DFT results

DFT (r2SCAN) run on TaZr4B2 in Cmc21 finished: formation energy from the elements = -0.45 eV/atom
r2SCAN+rVV10 run on FeRh3Bi8 in Cm finished: elastic shear modulus = 43 GPa, Young modulus = 110 GPa
DFT (r2SCAN) run on Zr3I4Br2 in P31m finished: density = 5.23 g/cc, decomposition energy (negative if stable) = 79 meV per atom, E_coh per atom = 3.87 eV/atom
r2SCAN+rVV10 run on ScPdTe3 in Cm finished: magnetic moment per atom = 0.00 μB/atom